Computed values

We ran transition-state theory on r2SCAN+rVV10 (no better than guessing on published processes) on the initial uptake of HfCl4 after the inhibitor benzaldehyde (100 Pa; a full layer wherever it stays) on pristine W(110) compared to a-SiO₂ with a surface OH density of 4.1 per nm² (10 Pa precursor partial pressure) (remark: this method missed its lab check on sticking probabilities; first steps on ideal surfaces, not a film's selectivity; one patch of a glass that a learned potential made; the slab has a lower form; this approach missed its lab check on selectivity; uptake on W(110) is rough) and found that its log10 of the uptake rate on W(110) over that on SiO2 (150 °C) is 0.0.